| Crystal | Symmetry | Case | Functional | Average distance from each atom to its closest neighbor [Å] | Distance between the top and bottom atomic planes of the slab [Å] | Shortest interatomic distance [Å] |
|---|---|---|---|---|---|---|
| L12 FeNi3 | Pm-3m | (111) surface, 6.0 Å film | DFT-PBEsol | 2.436 | 3.985 | 2.430 |